Simulation summary

Calculations on Mg2Sn2HgTe5 (No. 8) with PET-OMAD-S (machine-learned potential) (remark: without LO-TO splitting) yield a highest-frequency Γ mode without LO–TO splitting of 191 cm-1.

With optB86b-vdW, we obtain for Ba2NiZn3Si2 (P3m1) (remark: doubtful: it includes the strain energy of another functional's geometry) a heat of formation of -0.27 eV per atom.

Calculations on B2PAs (No. 160) (+2.4% (10-10) biaxial strain) with GW (G0W0 from PBEsol) yield a calculated direct band gap of 3.336 eV.

Calculations on Zn8S5Se2Te (No. 156) with r2SCAN meta-GGA yield a volume of 21.4 Å^3/atom.

Calculations on TiS (No. 194) (at 3 gigapascals) with DFT-LDA yield a Fermi velocity averaged over the Fermi surface of 2.857 10⁵ m/s.

With GGA-PBEsol, we obtain for FrRb2TaTe4 (No. 112) (P222 site ordering, fraction of unlike pairs = 33%) a volume of 43.8 Å^3/atom.

Calculations on CrPt2In (No. 123) (ε_biax = +2.4% in the (001) plane, all other strains zero) with GGA-PBEsol yield a total magnetic moment per atom of 0.00 μ_B/atom.

With r2SCAN meta-GGA, we obtain for NaRhSe2 (No. 166) a volume of 20.3 Å^3/atom.

Calculations on SrSn2Te3 (No. 71) with GGA-PBEsol yield a volume of 33.1 Å^3/atom.

Calculations on PbIn2O4 (No. 227) (at the lattice parameters of CaIn2O4) with GGA-PBEsol yield a calculated direct band gap of 2.303 eV.

Calculations on TiZr2CrN4 (No. 160) with HSE06 hybrid DFT yield a heat of formation of -1.50 eV per atom.

With SevenNet-l3i5 (machine-learned potential), we obtain for PbCd2SnTe4 (No. 47) a Voigt–Reuss–Hill shear modulus of 20.77 GPa, an E_Hill of 53.64 GPa, a Hill-averaged Poisson ratio of 0.291, a polycrystalline longitudinal sound velocity of 3.172 km s⁻¹, an aggregate shear-wave velocity V_S of 1.721 km s⁻¹ and a Debye temperature from elastic wave velocities of 181.2 K.